Computed values

We ran r²SCAN on an O atom (bonded to 2 In and 1 Zn; 3.36 Å from the defect) at an O vacancy (charge +2; the missing O was bonded to 2 In and 1 Ga; nearest metals Ga at 2.1 Å, In at 2.4 Å, In at 2.8 Å, Ga at 3.5 Å and In at 3.8 Å) in non-crystalline InGaZnO4 formed by cooling at 270 kelvin per picosecond (remark: not checked against measurements; a learned potential made the glass; includes a lasting rearrangement of the glass; without the cell's charged background, about 0.2 eV higher per unit of positive charge; with the core hole its sign may differ) and found that its initial-state O 1s core-level binding energy shift relative to the O average in the defect-free film is -0.11 eV and its change in the atom's initial-state O 1s binding energy on introducing the defect is 0.24 eV.